compound & system & method & remark & k∥-conserving fraction of electron reflection & electron interband reflection coefficient \\
\hline
bcc Mo(110) roughened by 0.5 monolayer of its own atoms on random lattice sites & averaged over 2 configurations, surface cell area 112 Å² & r2SCAN meta-GGA & not checked against measurements & 0.30 & 0.44 \\
C-adsorbed fcc Rh(110), 1 C atom per simulation cell & slab supercell with a 123 Å² surface area per side & r2SCAN meta-GGA & not checked against measurements & 0.78 & 0.30 \\
F-adsorbed fcc Cu(100), 1 F atom per simulation cell & slab supercell with a 102 Å² surface area per side & r2SCAN meta-GGA & not checked against measurements & 0.84 & 0.00 \\
randomly deposited and annealed nitrogen on BCC W(110) (surface density 7.9 atoms/nm²) & averaged over 2 configurations, surface cell area 114 Å² & r2SCAN meta-GGA & not checked against measurements & 0.39 & 0.34 \\
NiAl (CsCl-type) (100) plane, Al-terminated, no roughness or adsorbates & slab supercell with a 131 Å² surface area per side & r2SCAN meta-GGA & not checked against measurements & 1 & 0.00 \\
N-covered IrAl(110) (CsCl structure type), 7.9 N atoms nm⁻², random deposition followed by annealing & averaged over 2 configurations, surface cell area 101 Å² & r2SCAN meta-GGA & not checked against measurements; a wider cell would probably scatter more & 0.69 & 0.17 \\
H-covered RhAl(110) (CsCl structure type), 8.0 H atoms nm⁻², random deposition followed by annealing & averaged over 2 configurations, surface cell area 100 Å² & r2SCAN meta-GGA & not checked against measurements; a wider cell would probably scatter more & 0.69 & 0.20 \\
hcp Ru (10$\bar{1}$0) facet carrying one Cl adatom per cell & termination with the outermost layer 0.78 Å above the one beneath it, 92 Å² surface supercell & r2SCAN meta-GGA & not checked against measurements & 0.78 & 0.55 \\
P21/m AuAl(010) with one adsorbed N atom per cell & 160 Å² surface cell, cell with β = 92° & r2SCAN meta-GGA & not checked against measurements; includes a change of the whole surface's reconstruction; a wider cell would probably scatter more & 0.65 & 0.34 \\
Si-terminated fluorite NiSi2(111) with one surface Ni vacancy per cell & termination with the outermost layer 0.78 Å above the (Ni) layer beneath it, 151 Å² surface supercell & r2SCAN meta-GGA & not checked against measurements & 0.88 & 0.25 \\
C54 TiSi2(001) under a thin melt-quenched Al2O3 layer & layer of 51 atoms per nm², mean of 2 samples, 157 Å² surface cell, with a the shortest axis and c the longest & r2SCAN meta-GGA & not checked against measurements; a learned potential made the layer; the bare face reconstructs in this cell & 0.53 & 0.38 \\
Pnma Rh2Si(010) under a thin melt-quenched SiO2 layer & layer coverage 37 nm⁻², mean over 2 configurations, surface supercell area 80 Å² & r2SCAN meta-GGA & not checked against measurements; a learned potential made the layer; a wider cell would probably scatter more & 0.67 & 0.55 \\
Si-terminated fluorite CoSi2(111) with 8.2 H atoms per nm², deposited at random and annealed & mean of 2 samples, cut with its top layer 0.77 Å above the next (Co) layer, 147 Å² surface cell & r2SCAN meta-GGA & not checked against measurements & 0.61 & 0.54 \\
Al-terminated θ-CuAl2(110) under a thin melt-quenched Ta layer & layer of 26 atoms per nm², mean of 2 samples, cut with its top layer 1.35 Å above the next (Al) layer, termination variant 1, 163 Å² surface cell & r2SCAN meta-GGA & not checked against measurements; a learned potential made the layer; so thin a layer can crystallize, which makes the result depend on the cell & 0.26 & 0.52 \\
P21/m AuAl(010) under a thin melt-quenched Al2O3 layer & layer of 50 atoms per nm², mean of 2 samples, 160 Å² surface cell, cell with β = 92° & r2SCAN meta-GGA & not checked against measurements; a learned potential made the layer; a wider cell would probably scatter more & 0.40 & 0.55 \\
L12 Al3Zr(111) under a thin melt-quenched TiN layer & layer coverage 43 nm⁻², mean over 2 configurations, surface supercell area 116 Å² & r2SCAN meta-GGA & not checked against measurements; a learned potential made the layer; so thin a layer can crystallize, which makes the result depend on the cell; a wider cell would probably scatter more; a lower electronic state was found but not used & 0.49 & 0.24 \\